{"compound": "PbSnTe2(11-20) slab", "space_group": "#166", "system": "9.2 Å thick", "method": "hybrid DFT (HSE06)", "calculated VBM–CBM gap [eV]": 1.18}
{"compound": "LiAgCl2", "space_group": "P4/mmm", "system": "(110) surface, 8.0 Å film", "method": "RPBE", "VBM depth below vacuum [eV]": 4.74}
{"compound": "MnNiF4", "space_group": "#65", "system": "Cu_{Ni}, site fraction 1/4", "method": "DFT (PBEsol)", "substitution energy [eV]": 0.27}
{"compound": "BN", "space_group": "#187", "system": "freestanding sheet, 3 layers thick", "method": "DFT (PBEsol)", "VBM depth below vacuum [eV]": 5.92}
{"compound": "CdZnSSe", "space_group": "#156", "method": "PET-OMAD-S (machine-learned potential)", "volume [Å^3/atom]": 23.5}
{"compound": "InAlPBi", "space_group": "#160", "method": "SevenNet-0 (machine-learned potential)", "enthalpy of formation [eV/atom]": -0.10}
{"compound": "CsCaBr3", "space_group": "P63/mmc", "system": "(10-10) surface, 20.0 Å film", "method": "DFT (LDA)", "electron affinity χ [eV]": 2.27}
{"compound": "α-W(110) slab", "system": "8.9 Å thick", "method": "DFT (PBEsol)", "work function φ [eV]": 4.95, "lab value": "work function = 5.26 eV ((110) face, microstructure of 110 faces, surface ionization of sodium)"}
{"compound": "Sn3N4", "space_group": "#159", "system": "v_{N}^{0} (site 2 of 4), calculated in a cell of 28 atoms", "method": "DFT (PBEsol)", "remark": "doubtful", "total magnetization of the cell [μB]": 0.258, "maximum local spin moment [μB]": 0.010}
{"compound": "Mo3InSe3(0001) slab", "space_group": "#176", "system": "4.5 Å thick", "method": "DFT (LDA)", "calculated VBM–CBM gap [eV]": 0.00, "lab value": "bulk Mo3InSe3 (P63/m): band gap = 0 eV (a metal, no gap)"}
{"compound": "TiTaRu2", "space_group": "P4/mmm", "system": "Zr substituting for Ti, 1 in 8", "method": "DFT (PBEsol)", "substitution energy [eV]": 0.51}
{"compound": "Au", "space_group": "Im-3m", "system": "(110) surface, 11.7 Å film", "method": "DFT (PBEsol)", "mean density of states in a window of roughly ±0.2 eV centred on E_F [states/eV per atom]": 0.316}
{"compound": "ordered Al0.75Ga0.25P", "space_group": "#8", "method": "DFT (PBEsol)", "calculated largest energy gap near the Fermi level [eV]": 1.556, "calculated gap between the highest occupied and lowest unoccupied levels [eV]": 1.556}
{"compound": "MgZnSiO4", "space_group": "I212121", "method": "DFT (PBE)", "calculated largest energy gap near the Fermi level [eV]": 3.522, "calculated gap between the highest occupied and lowest unoccupied levels [eV]": 3.522}
{"compound": "ordered InP0.6As0.4", "space_group": "#160", "method": "DFT (PBEsol)", "frequency of the lowest Γ-point optical mode (negative values denote imaginary frequencies) [cm⁻¹]": 32.23}
{"compound": "A15 Nb3Au", "system": "Cu_{Au}, site fraction 1/8", "method": "PET-OMAD-S (machine-learned potential)", "substitution energy [eV]": 0.97}
{"compound": "In2AlP2As(11-20) slab", "space_group": "#156", "system": "4.2 Å thick", "method": "HSE06@PBE", "electron affinity χ [eV]": 3.33}
{"compound": "orthorhombic perovskite SrRuO3(001) slab", "system": "8.3 Å thick", "method": "DFT (PBEsol)", "work function φ [eV]": 4.54, "lab value": "SrRuO3 (perovskite, Pnma): work function = 5.2 eV"}
{"compound": "C2AsPTe", "system": "sheet", "method": "DFT (r2SCAN)", "work function φ [eV]": 4.85}
{"compound": "MgZnO2", "space_group": "P3m1", "system": "(11-20) surface, 4.9 Å film", "method": "DFT (PBEsol)", "mean nearest-neighbour distance [Å]": 1.906, "distance between the top and bottom atomic planes of the slab [Å]": 3.296, "minimum interatomic distance [Å]": 1.866}
{"compound": "Ba4Sn2TiNbO12", "space_group": "#139", "method": "DFT (PBE)", "mean density of states in a window of roughly ±0.4 eV centred on E_F [states/eV per atom]": 0.107, "enthalpy of mixing ΔH_mix from the P4/mmm end members Ba2SnTiO6 and Ba2SnNbO6 [meV atom⁻¹]": -13.02}
{"compound": "CdMnTe2", "space_group": "#8", "method": "hybrid DFT (HSE06)", "maximum local spin moment [μB]": 4.426}
{"compound": "Si3C", "space_group": "#156", "system": "O_{i}^{0}, calculated in a cell of 36 atoms", "method": "DFT (PBEsol)", "displacement d_max of the most displaced host atom [Å]": 0.539}
{"compound": "ScVAl2", "space_group": "Pmmm", "system": "(110) surface, 6.9 Å film", "method": "RPBE", "work function φ [eV]": 3.76}
{"compound": "CdZn3S3Se", "space_group": "#8", "system": "Cl_{Se}, ε_biaxial = +1.6%, strain plane (001) in the ordered-cell basis, doping level 1/4", "method": "r²SCAN+rVV10", "calculated largest energy gap near the Fermi level [eV]": 1.766, "calculated gap between the highest occupied and lowest unoccupied levels [eV]": 0.000}
{"compound": "rhombohedral In2O3(0001) slab", "system": "9.7 Å thick", "method": "rVV10", "VBM depth below vacuum [eV]": 6.47, "lab value": "In2O3 (Ia-3): ionisation energy = 8.15 eV"}
{"compound": "MnFeS2O8", "space_group": "#12", "method": "DFT (PBEsol)", "maximum local spin moment [μB]": 4.411}
{"compound": "MgFeF4(100) slab", "space_group": "#65", "system": "13.3 Å thick", "method": "DFT (PBEsol)", "magnetic moment per atom [Bohr magnetons per atom]": 0.67}
{"compound": "SbTaS2Se2", "space_group": "#187", "system": "S_{Se}^{0}, calculated in a cell of 24 atoms", "method": "PBE+D3(BJ)", "mean outward NN displacement Δr around the defect [Å]": -0.084, "displacement d_max of the most displaced host atom [Å]": 0.087}
{"compound": "cubic InAs(110) slab", "space_group": "#216", "system": "10.9 Å thick", "method": "RPBE", "electron affinity χ [eV]": 4.14, "lab value": "electron affinity = 4.9 eV (single crystal, (110) face, photoelectric threshold minus gap)"}
{"compound": "BaCaGa4P4", "space_group": "#164", "method": "PET-MAD-S 1.6 (machine-learned potential)", "elastic constant C44 [GPa]": 53.05}
{"compound": "HfZrMo4", "space_group": "F-43m", "method": "RPBE", "remark": "doubtful: it includes the strain energy of another functional's geometry", "enthalpy of formation [eV/atom]": -0.16}